Calculated properties

compound  space group  case  theory  remark  CBM effective mass [m0]
ScPS4  P-1  -  DFT-LDA  -  1.09
monoclinic zirconium tin platinum sulfide (ZrSnPtS6)  Cm  freestanding sheet, 1-layer slab  HSE03  -  0.85
tetragonal As3 Ba8 H4 Sb1  I4mm  -  r2SCAN meta-GGA  -  0.28
tetragonal magnesium copper silver iodide (MgCuAgI4)  I-4  -  OFR2  -  0.25
monoclinic sodium tantalum bromide (NaTaBr6)  C2/m  freestanding sheet, 2-layer-thick film  vdW-DF-cx  doubtful  1.66
NbVO5  P21/m  -  MS1  doubtful  1.17
monoclinic S7 Se1 Sn3 Zr1  Pm  freestanding sheet, 2-layer-thick film  HISS  -  0.34
YLuS3  Cmcm  -  mBEEF  -  0.57